Compound & Symmetry & Functional & Result \\
\hline
CsGdTe$_2$ & R$\bar{3}$m, rhombohedral & r2SCAN+rVV10 & effective mass of holes in the a–b plane 0.44 mₑ; hole effective mass along the c axis 3.0 mₑ \\
Ba$_2$Pd$_2$Pt & Immm, orthorhombic & r2SCAN meta-GGA & elastic constant C$_{44}$ 13.7 GPa; elastic constant C$_{55}$ 9.9 GPa; elastic constant C$_{66}$ 33.7 GPa \\